Computed values

a free-standing (010) film of 4 cation layers cut from antipolar orthorhombic (Pbca) HfO2, indexed on a 10.0 × 5.2 × 5.0 Å cell, bare
functional: r2SCAN+rVV10
remark: not checked against measurements; it may have no barrier to the lower form; only metastable
mean bond length of O bound to 2 cations (at the surface): 1.95 Å
mean Bader charge of O bound to 2 cations (at the surface): -1.21 e
mean bond length of O bound to 3 cations (at the surface): 2.08 Å
mean Bader charge of O bound to 3 cations (at the surface): -1.32 e
mean bond length of O bound to 4 cations (at the surface): 2.24 Å
mean Bader charge of O bound to 4 cations (at the surface): -1.37 e

gas-phase reaction Sn(iPr)(NMe2)3 + NH3 → Sn(NH2)(NMe2)3 + C3H8
functional: ωB97M-V//PBE0-D3(BJ)
remark: not checked against measurements
reaction enthalpy at 298 K: -20.5 kJ/mol
Gibbs energy of reaction at 298 K and 1 bar: -28 kJ/mol
Gibbs energy of reaction at 500 K and 1 bar: -35 kJ/mol
Gibbs energy of reaction at 700 K and 1 bar: -42 kJ/mol

the reaction SiFCH3* → CH3* + SiF* on Si-terminated TaSi2(10-12)
functional: harmonic transition-state theory on rev-vdW-DF2
remark: this method missed its lab check on barriers; the barrier may be too low, as DFT didn't follow the whole path
log10 of the forward rate constant in s⁻¹ (200 °C): 3.2
log10 of the forward rate constant in s⁻¹ (300 °C): 4.7
log10 of the forward rate constant in s⁻¹ (400 °C): 5.8
log10 of the backward rate constant in s⁻¹ (300 °C, per site at unit coverages): 2.6

oxidative addition Pt(CH₃)₂(CO)(g) + H₂(g) → PtH₂(CH₃)₂(CO)(g)
functional: ωB97M-V//ωB97X-D3(BJ)
remark: this method missed its lab check on transition metals' reaction enthalpies; a species has a lower, rearranged form; strong spin-orbit coupling is left out; a species is a high-lying triplet, not what would really form
reaction enthalpy at 298 K: 180.7 kJ/mol
Gibbs energy of reaction at 100 °C and 1 bar: 217.4 kJ/mol
Gibbs energy of reaction at 200 °C and 1 bar: 227.8 kJ/mol
Gibbs energy of reaction at 300 °C and 1 bar: 238.3 kJ/mol
Gibbs energy of reaction at 400 °C and 1 bar: 248.7 kJ/mol

freestanding (100)-oriented cubic fluorite CeO₂ (Fm-3m) film 3 cation layers thick, bare
functional: r2SCAN+rVV10
remark: not checked against measurements; the k-mesh can miss a band edge
ionisation energy (mean of both faces): 7.07 eV
electron affinity (mean of both faces): 5.17 eV
theoretical band gap (counting any surface states): 1.9 eV

gas-phase dissociative ionization e⁻ + Ca(allyl)2 → Ca(allyl)⁺ + allyl + 2 e⁻
functional: B2GP-PLYP-D3(BJ)//ωB97X-D3(BJ)
remark: not checked against measurements
thermochemical threshold energy at 0 K: 7.82 eV

RP-phase Sr₃Ti₂O₇, (001) film at +1% biaxial strain, space group I4/mmm, the ideal Ruddlesden-Popper cell's axes a ≤ b, single domain at 0 K and fixed strain
functional: LDA
remark: the same calculation in r2SCAN+rVV10 missed its lab check; functionals disagree on whether it's polar; its symmetry isn't settled
permittivity between fields of ±1 MV/cm (normal to the film): 25.0
polarization induced by 1 MV/cm (normal to the film): 2.12 μC/cm²
energy density stored at 1 MV/cm (normal to the film): 1.06 J/cm³

phosphorus-doped SiGe (F-43m) with a dopant concentration of 8.7×10²⁰ atoms/cm³ (3.7% of the silicon replaced), ordered alloy, periodic array of neutral dopants, at the undoped r2SCAN lattice, no spin-orbit coupling
functional: TASK on r2SCAN geometries
remark: not checked against measurements
Fermi level above the conduction band edge (undoped host with as many electrons in jellium): 0.263 eV

gas-phase reaction cyclo[CH2CH2CH2CH2CH2CH2CH2CH2] → cyclo[CH2CH2CH2CH2CH2CH2CH2CH] + H
functional: r2SCAN-D4//PBE0-D3(BJ)
reaction enthalpy at 298 K: 366.5 kJ/mol

octafluorocyclobutane adsorbed on TiN(111), with a full layer of O in the places of the next N, coverage 1.08 per nm², intact
functional: r2SCAN+rVV10
remark: an idealized termination
shortest nonbonded distance from adsorbate F to surface Ti: 3.37 Å

polar orthorhombic ZrO₂ (space group 29) with a cation-site Ti fraction of 12.5%, stress-free, one quasi-random Zr28Ti4O64 cell, single domain, axis 1 the long one and 3 along the polarization as counted from fluorite
functional: r2SCAN+rVV10
clamped-ion piezoelectric constant e33: 0.67 C/m²
internal-strain part of the piezoelectric constant e33: -3.51 C/m²
clamped-ion elastic constant C33: 429 GPa

Ni in place of one Al atom in the top plane of the Al/Ni-terminated NiAl(110) surface
functional: r2SCAN+rVV10 on rescaled rev-vdW-DF2 geometries
remark: the same calculation in rev-vdW-DF2 missed its lab check on pure metals
substitution energy (Ni taken from ferromagnetic solid Ni, Al returned to solid Al): 1.79 eV
segregation energy (from the like site 4.2 Å deep, negative if this site is favored): 0.52 eV

surface of dried amorphous SiO₂, with exposed Si atoms under strain and 1.4 free OH per square nanometre, surface Si atom (bonded to 3 O, and to N of the adsorbate; 1.0 Å below the adsorbate-free surface's top heavy atom) beside reacted trisilylamine (split into H6NSi2 (on Si) and SiH3 (on O)), coverage 0.69 per nm²
functional: r2SCAN+rVV10
remark: one small patch, and a learned potential made the glass; the surface is metastable, as it has a lower form; other products may be lower
shortest bond length Si-O: 1.64 Å
longest bond length Si-O: 1.65 Å
bond length Si-N (to the adsorbate): 1.70 Å

vacant Si site near the interface between a pseudomorphic Si₀.₇₅Ge₀.₂₅ layer and its Si(001) substrate, 7.5 Å into the Si from interface 1, at a site bonded to 4 Si
functional: HSE06
remark: one site in one model; shallow levels aren't counted
stable charge with the Fermi level at the VBM of Si0.75Ge0.25: 0.00 e
stable charge with the Fermi level at the CBM of Si0.75Ge0.25: -2 e

TaB (Cmcm, orthorhombic), r2SCAN structure, axes c < a < b
functional: LAK
product ρλ of resistivity and mean free path (constant mean free path, along a): 19.5 ×10⁻¹⁶ Ω m²
product ρλ of resistivity and mean free path (constant mean free path, along b): 13.2 ×10⁻¹⁶ Ω m²
product ρλ of resistivity and mean free path (constant mean free path, along c): 13.1 ×10⁻¹⁶ Ω m²
product ρλ of resistivity and mean free path (constant mean free path, from the conductivity's mean over directions): 14.7 ×10⁻¹⁶ Ω m²

amorphous InGaZnO4 of low density (4.75 g/cm³), O atom (neighbours Ga at 1.92 Å (which has 3 O), Zn at 2.03 Å (4 O), In at 2.23 Å (5 O), In at 2.33 Å (5 O); 2.68 Å from the defect) at interstitial H (charge -1; as H on metal; nearest metals Ga at 1.6 Å, In at 2.2 Å, Zn at 3.5 Å, Zn at 3.8 Å and In at 4.0 Å)
functional: r2SCAN
remark: not checked against measurements; a learned potential made the glass; usually not the lowest form at this charge; without the cell's charged background, about 0.2 eV higher per unit of positive charge; with the core hole its sign may differ
initial-state O 1s binding-energy shift (relative to its element's mean in the defect-free film): 0.12 eV
initial-state O 1s binding-energy shift (relative to the same atom without the defect): -0.44 eV

Ir (Fm-3m), randomly placed P atoms on Ir sites, 12.0 per 100 lattice sites, atoms at rest, averaged over directions
functional: r2SCAN + Kubo-Greenwood on PBEsol geometries
remark: not checked against measurements; spin-orbit coupling, which is left out, would probably raise it; many defects may have changed form on relaxing; not fully relaxed
residual resistivity: 66.7 μΩ cm
residual resistivity per defect concentration: 5.5 μΩ cm per % of sites

Cu (Fm-3m, cubic), freestanding 0.72-nm-thick (100)-oriented thin film, 4 atomic layers, 300 K, current along [011]
functional: RPBE on rescaled r2SCAN geometries
remark: not checked against measurements
ballistic conductance per width: 10.7 G₀/nm
ballistic conductance per cross-sectional area: 1.13 ×10¹⁵ S/m²
ratio to the bulk's ballistic conductance per area: 1.01
ratio to the bulk's conductivity (at the same constant relaxation time): 0.919

intermediate formed during Ga–N scission of the GaN model cluster Ga(OH)₂(H₂O)-NHGa(OH)₂(H₂O) by aqueous HBr, 3 further explicit waters, etchant at 1 mol/L, its parts already together, a path on which the metal first binds the new group; at this point: with the bond whole and a new group other than water on the metal
functional: B3LYP-D4/C-PCM
Ga-N distance (bond to the leaving group): 1.963 Å
Ga-Br distance (new bond): 2.387 Å
angle between the new bond and the bond to the leaving group: 108 degrees

ordered Hf₀.₅Zr₀.₅O₂ (Pc, monoclinic), C–H complex (C_O–Hᵢ), polar orthorhombic phase, Hf and Zr in alternate (001) planes, charge -1, on the O site with 2 Hf at 2.12 to 2.24 Å and 2 Zr at 2.15 to 2.26 Å, atom: O with 2 Hf at 2.08 to 2.21 Å, 2 Zr at 2.19 to 2.33 Å and 1 C at 2.62 Å, 2.3 Å from the defect
functional: r2SCAN ΔSCF
remark: such values missed their lab check
core-level O 1s binding-energy shift (relative to the same site in the perfect crystal): -0.42 eV
core-level O 1s binding-energy shift (relative to the mean over O's sites in the perfect crystal): -0.19 eV
initial-state part of the O 1s shift (relative to the same site in the perfect crystal): -0.35 eV
final-state (screening) part of the O 1s shift (relative to the same site in the perfect crystal): -0.07 eV

the reaction C2H6* → C2H5* + H* on Al-terminated RuAl(100)
functional: rev-vdW-DF2
C-H distance in the transition state (breaking bond): 1.53 Å
magnitude of the transition state's imaginary frequency (rigid slab): 1336 cm-1
net Bader charge on the adsorbate in the transition state: -0.63 e
zero-point correction to the forward barrier: -0.16 eV

O vacancy that has trapped two H in amorphous In–Ga–Zn oxide of composition In:Ga:Zn = 1:1:4, mean over sites
functional: DD-PBE0 + transition-state theory with r2SCAN prefactors
remark: a learned potential made the glass; not checked against measurements; a larger cell would probably lower r2SCAN's barrier at some sites
log10 of the lowest-barrier hop's rate per second (charge 0, from two H on metals to H2, at 100 °C): -8.6
log10 of the lowest-barrier hop's rate per second (charge 0, from two H on metals to H2, at 250 °C): -2.3
log10 of the lowest-barrier hop's rate per second (charge 0, from two H on metals to H2, at 400 °C): 1.2

aqueous cleavage of the Si-O bond of Si(OCH3)2(CH=CH2)-OCH3 by acid hydrolysis with H3O⁺, 3 further explicit waters, etchant at 1 mol/L, associative path
functional: ωB97M-V/SMD//B3LYP-D4
remark: this method missed its lab check; the change with temperature is unreliable; probably too high, as the hydronium must stay beside the bond
Gibbs energy barrier at 80 °C (largest rise from the reactants or any minimum reached first): 87.6 kJ/mol
log10 of the Eyring rate per bond in s⁻¹ (80 °C, 1 mol/L of etchant): -0.1
Gibbs energy barrier at 160 °C (largest rise from the reactants or any minimum reached first): 102.7 kJ/mol
log10 of the Eyring rate per bond in s⁻¹ (160 °C, 1 mol/L of etchant): 0.6

gas-phase dissociative electron attachment e⁻ + iPr-amd → (CH3)2CHNCNCH(CH3)2 + CH3⁻, parent molecule: the neutral radical of the N,N'-diisopropylacetamidinato ligand
functional: PBE0-D3(BJ)//ωB97X-D3(BJ)
remark: not checked against measurements
thermochemical threshold energy at 0 K: 1.19 eV

fluorine-on-oxygen substitutional defect in Ga₂O₃ (amorphous), at an O site originally bonded to Ga at 1.79 Å, Ga at 1.86 Å, Ga at 1.98 Å
functional: HISS
remark: a learned potential made the glass; not checked against measurements; one site in one model
reaction energy of filling the O vacancy (negative if favourable) (from ½F2, charge 0 when empty and +1 when filled, Fermi level at the conduction band minimum): -3.22 eV
reaction energy of filling the O vacancy (negative if favourable) (from ½F2, charge +2 when empty and +1 when filled, Fermi level at the conduction band minimum): -6.52 eV

the gas-phase reaction SiCl3(CH2CH2CH3) + Si(NH2)4 → Si(NH2)3(NHSiCl2(CH2CH2CH3)) + HCl, second reactant: a molecular model of an amino group; surface modeled: silicon nitride
functional: ωB97X-D3(BJ)
transition-state entropy at 298 K and 1 bar (relative to the separated reactants, singlet path, step 1 of 2): -186.3 J/(mol K)
zero-point contribution to the transition-state enthalpy (relative to the separated reactants, singlet path, step 1 of 2): 6.5 kJ/mol

vacancy-compensated Sr-doped HfO₂ (monoclinic, P21/c) with 3.12% Sr on cation sites and 1.56% vacancies on O sites, clamped to the polar phase's (111) plane at 0% biaxial strain, in its own lowest orientation, one quasi-random Hf31SrO63 cell
functional: r2SCAN+rVV10
remark: the monoclinic phase is strongly distorted
volume per cation site: 35.10 Å³
mean in-plane stress (positive if tensile): 2.1 GPa

isolated Nb atom on suspended single-layer h-BN containing a hexavacancy (one hexagonal ring removed), where it lands, in a periodic sheet of 66 atoms
functional: r2SCAN+rVV10
highest filled level relative to the vacuum (on the atom's side): -4.89 eV
lowest empty level relative to the vacuum (on the atom's side): -3.51 eV

otherwise clean Si(001) 2×1 surface with one substitutional P atom dimerised with the first atom, reaction Cl* + H* → HCl(g) (recombinative desorption) at neighbouring atoms of two dimers in one row (Si-Cl and Si-H), 2.36 nm² cell
functional: RPBE//r2SCAN+rVV10
remark: not checked against measurements
reaction energy (to the separated products): 2.43 eV

gas-phase silylation Rh(EtCp)(CO)2 + SiH4 → Rh(SiH3)(CO)2 + EtCpH, EtCpH: 1-ethylcyclopentadiene
functional: transition-state theory with Eckart tunneling on ωB97M-V//ωB97X-D3(BJ)
remark: not checked against measurements; part of the path wasn't followed, so the barrier may be higher
log10 of the reaction probability per collision (100 °C, high-pressure limit): -23.7
log10 of the reaction probability per collision (200 °C, high-pressure limit): -19.6
log10 of the reaction probability per collision (300 °C, high-pressure limit): -16.8
log10 of the reaction probability per collision (400 °C, high-pressure limit): -14.8

Si vacancy close to the SiO₂/4H-SiC interface, SiO₂ covering both polar faces of the 4H-SiC, 0.7 Å into the 4H-SiC from interface 1, the Si face, (0001), of 4H-SiC against SiO2, at a site bonded to 3 C + 1 O
functional: TASK
remark: one site in one model; not converged with the cell's size; the same calculation in HSE06 missed its lab check
transition level above valence band of 4H-SiC (-2/-3): 2.47 eV

(100) silicon with a 2×1 dimer reconstruction and every dimer atom singly H-terminated, etch step (*Si)2(*SiH)CH + H(g) → (*Si)2CH2 + *SiH• (H• breaking the C-Si dimer bond, from the C side; C in place of the reacting Si atom), 1.18 nm² cell
functional: r2SCAN+rVV10
change in the cell's outward dipole (after the step, with any gaseous product gone, from the surface before the step): 0.00 e Å